formula	symmetry	theory	remark	result
AgC5O3NH4S	C2	r2SCAN+rVV10	-	Vzz(N) -6.76 ×10²¹ V/m²; EFG asymmetry (N) 0.26; magnitude of the N quadrupole coupling constant 3.34 MHz; highest-frequency N NQR line 2.72 MHz; Vzz(S) -0.81 ×10²¹ V/m²; EFG asymmetry (S) 0.45
LaRh₂GaGe	I4mm, tetragonal	r2SCAN	-	NN Rh–Ge separation 2.45 angstrom; NN Rh–Ga separation 2.48 angstrom; NN La–Ge separation 3.29 angstrom
Mn₄FeGa	C2/m, monoclinic	r2SCAN	-	plasma frequency ωp 3.30 eV; √⟨v_F²⟩ 3.95 ×10⁵ m/s; resistivity–mean free path product (ρλ) 19.8 ×10⁻¹⁶ Ω m²; lowest free-carrier plasma energy 1.01 eV; ħω_p (max) 4.00 eV; resistivity–mean free path product along the best axis 13.8 ×10⁻¹⁶ Ω m²
Ni₄CoO₈	C2/m, monoclinic	r2SCAN+U	-	K0 133 GPa
Cs₄U₃Si₄O₁₇	Cm, monoclinic	r2SCAN+U	-	CBM effective mass 4.70 m_0
Cs3SmEr2Se6	C2/m	r2SCAN+rVV10	-	electron effective mass me* along the a direction 0.43 m_0; electron effective mass along the b axis 0.43 m_0; effective electron mass along c* 0.56 m_0
V₂O₃F₃	P1, triclinic	r2SCAN+U shifted to the HSE06 gap	-	direct absorption onset at α = 1 μm⁻¹ 2.86 eV; calculated absorption threshold measured from the band-gap energy 0.03 eV; direct absorption onset at α = 10 μm⁻¹ 2.88 eV; α_dir(589 nm) 0.00 per μm; ideal solar conversion efficiency of a 0.5 micron thick PV cell without phonon-assisted absorption 6.2 %
GaPO₂S₂	P1, triclinic	r2SCAN shifted to the HSE06 gap	-	direct absorption onset at α = 1 μm⁻¹ 4.74 eV; calculated absorption threshold measured from the band-gap energy 0.42 eV; direct absorption onset at α = 10 μm⁻¹ 4.99 eV; α_dir(589 nm) 0.00 per μm; ideal solar conversion efficiency of a 0.5 micron thick PV cell without phonon-assisted absorption 0.0 %
Rb4KPu3O12	Im-3m	r2SCAN	-	effective density of states at the valence band edge at 300 K 1.9e+20 cm^-3; energy separation to the next valence band of the same spin 0.01 eV; separation of the valence-band edges of the two spin channels 0.89 eV
BaCuTe₂S₄	I4̄2m, tetragonal	r2SCAN	-	real part of the relative permittivity at 633 nm -2.2; imaginary part of the dielectric constant at a wavelength of 633 nm 6.5
Hf₈C₄N	R3̄m, rhombohedral	r2SCAN	metallic, and in good metals electrons carry most of the heat	B/G ratio 1.62; compressional wave velocity 5.09 km s⁻¹; transverse elastic wave velocity vt 2.96 km s⁻¹; mean sound speed 3.28 km s⁻¹; θD 396 K; κph,min 1.0 W m⁻¹ K⁻¹
CsCdTiCl6	C2	HSE06	-	largest unsigned sphere-projected magnetic moment among titanium sites 0.83 Bohr magnetons
ScInGa2	P4/mmm	r2SCAN	-	L* 88; a* -2; b* value 4; C* 4
Hg₂(HF₂)F₃	Cmcm, orthorhombic	r2SCAN	-	electron effective mass me* along the a direction 0.43 m_0; electron mass parallel to the c-axis 0.43 m_0; electron effective mass along the b axis 0.57 m_0
ScIr₄ZnGa₂	P4/mmm, tetragonal	r2SCAN	-	magnitude of the Zn quadrupole coupling constant 0.218 MHz; highest-frequency Zn NQR line 0.065 MHz
ScTiP2	R-3m	r2SCAN	-	magnitude of the Ti quadrupole coupling constant 6.24 MHz; highest-frequency Ti NQR line 1.34 MHz; Vzz(P) -0.30 ×10²¹ V/m²; EFG asymmetry (P) 0.00
C₇H₁₂AgNO₃S	C2, monoclinic	r2SCAN+rVV10	-	average Bader volume of Ag 21.5 Å3; average Bader volume of C 7.8 Å3; average Bader volume of O 17.2 Å3; average Bader volume of N 13.4 Å3; average Bader volume of H 6.2 Å3; average Bader volume of S 19.7 Å3
Mn5Fe	C2/m	r2SCAN	-	single-crystal elastic constant C44 100 GPa; single-crystal elastic constant C55 62.9 GPa; single-crystal elastic constant C66 102 GPa; single-crystal elastic constant C15 -22.2 GPa; single-crystal elastic constant C25 5.6 GPa; single-crystal elastic constant C35 6.0 GPa
Zr4AlSi	P4/mcc	r2SCAN	-	magnitude of the Al quadrupole coupling constant 4.27 MHz; highest-frequency Al NQR line 1.28 MHz; Vzz(Si) 4.83 ×10²¹ V/m²; EFG asymmetry (Si) 0.00
Ti2AuAl3	R-3m	r2SCAN	-	single-crystal elastic constant C11 222 GPa; single-crystal elastic constant C12 50.1 GPa; single-crystal elastic constant C13 88.3 GPa; single-crystal elastic constant C33 270 GPa; single-crystal elastic constant C44 87.0 GPa; single-crystal elastic constant C14 -5.9 GPa
BiCoSnO₅	C2/c, monoclinic	r2SCAN+U shifted to the HSE06 gap	-	calculated absorption threshold measured from the band-gap energy 0.07 eV; direct absorption onset at α = 10 μm⁻¹ 3.46 eV; α_dir(589 nm) 0.00 per μm; ideal solar conversion efficiency of a 0.5 micron thick PV cell without phonon-assisted absorption 7.2 %
Na₄Hf₂Ge₃O₁₂	R3̄c, rhombohedral	r2SCAN	-	B/G ratio 1.81; compressional wave velocity 5.88 km s⁻¹; transverse elastic wave velocity vt 3.32 km s⁻¹; mean sound speed 3.69 km s⁻¹; θD 459 K; κph,min 1.2 W m⁻¹ K⁻¹
ScAsSe	I4/mmm	r2SCAN	-	heat of formation -1.36 eV per atom
ScZrIr₆	P4/mmm, tetragonal	r2SCAN	-	mean atomic volume 15.3 A^3/atom
Y2AgCuO4	P-6m2	r2SCAN	-	Vzz(Ag) -20.8 ×10²¹ V/m²; EFG asymmetry (Ag) 0.00; Vzz(Y) 11.7 ×10²¹ V/m²; EFG asymmetry (Y) 0.00; Vzz(Cu) -9.02 ×10²¹ V/m²; EFG asymmetry (Cu) 0.00
MoRu₄Ga₃	I4/mmm, tetragonal	r2SCAN	-	real part of the relative permittivity at 633 nm 16; imaginary part of the dielectric constant at a wavelength of 633 nm 27
Sc₂MgSn₂	P4/mbm, tetragonal	r2SCAN	-	wavelength of the dip in reflectivity 480 nm; dip reflectivity R_dip 44 %
WMoNiP₃	C2/m, monoclinic	r2SCAN	-	interband ε2 averaged over 800–2500 nm 35
Fr₄PoS	P4/mmm, tetragonal	r2SCAN with spin–orbit coupling	-	valence-band spin-splitting energy 0.00 meV; valence-band spin-splitting coefficient α 0.00 eV Å; conduction band spin-splitting energy 0.00 meV; CB spin-splitting coefficient α 0.00 eV Å
C26H30N2NiO4P2S4	P-1	r2SCAN+rVV10	-	mean atomic volume 10.3 A^3/atom
Ti6Mn5Fe	Immm	r2SCAN	-	net spin moment 0.41 μB per atom
Hf₉W₄As	P6₃/mmc, hexagonal	r2SCAN	-	average Bader volume of Hf 18.2 Å3; average Bader volume of W 23.5 Å3; average Bader volume of As 25.3 Å3